First-principles data

At the DFT (LDA) level, 1T-CrSe2 shows a magnetic moment per atom of 0.70 μB per atom.

According to DFT (LDA), VNi2AgS4 (P-42m, #111) (+1.2% strain applied along the [110] axis) has a magnetic moment per atom of 0.20 μB per atom.